Simulation summary

1. α-cristobalite SiO2(101) with 4.9 single silanols per nm², band of the rock of CH3 bonded to C (mixed with the C-C stretch of CH3 bonded to C; the 2nd highest in wavenumber of 3 such; one mode per cell) at the reacting site after the step O-H* + SiMe3(OEt) → O-SiMe2(OEt)* + CH4, 1.6 nm² cell: r2SCAN+rVV10 (remark: such values missed their lab check in r2SCAN+rVV10; the product may have lower forms) ν̃_harm 1123 1/cm, harmonic wavenumber with deuterium substituted for hydrogen 939 1/cm